LiMo₂O₈Sb in C2/c, no. 15 by r2SCAN => energy separation between the two highest valence bands 0.87 eV
Ag₂GaS₄Tl in I4̄, no. 82 by r2SCAN => energy separation between the two highest valence bands 0.05 eV